Calculations on a vacuum-separated ZrO2 (011) slab containing 8 cation planes and constructed from the non-centrosymmetric orthorhombic structure (space group Pca2_1) (polar axis c, with 1 × (F⁻ added on the positive face and O replaced by F on the negative face) per 38 Å² cell) with r2SCAN+rVV10 (remark: not checked against measurements; the k-mesh can miss a band edge) yield an IE (positive polar face) of 8.17 eV, an IP on the negative side of the polarization of 6.20 eV, an electron affinity of the positive polar surface of 4.23 eV, a P− surface electron affinity of 2.27 eV and a calculated E_gap (counting any surface states) of 3.93 eV. Calculations on a vacuum-separated HfO2 (001) slab containing 6 cation planes and constructed from the non-centrosymmetric orthorhombic structure (space group Pca2_1) (polar axis c, at -1.5% biaxial strain, bare, faces named by its polarization as cut) with HSE06 on r2SCAN+rVV10 geometries (remark: not checked against measurements; the film left that phase as it relaxed, and what it became depends on the search; the k-mesh can miss a band edge) yield an IE (positive polar face) of 8.31 eV, an IP on the negative side of the polarization of 8.31 eV, an electron affinity of the positive polar surface of 2.98 eV, a P− surface electron affinity of 2.99 eV and a calculated E_gap (counting any surface states) of 5.32 eV. With one-shot HSE06 on r2SCAN+rVV10 orbitals and geometries, we obtain for a freestanding Hf0.5Zr0.5O2 membrane with (-111) faces and 5 cation layers, derived from the monoclinic P21/c polymorph (Hf and Zr in alternate planes, at +3% biaxial strain, bare) (remark: not checked against measurements; the k-mesh can miss a band edge) a mean IE of the two faces of 7.46 eV, an E_vac − E_CBM averaged over both faces of 2.21 eV and a calculated E_gap (counting any surface states) of 5.25 eV.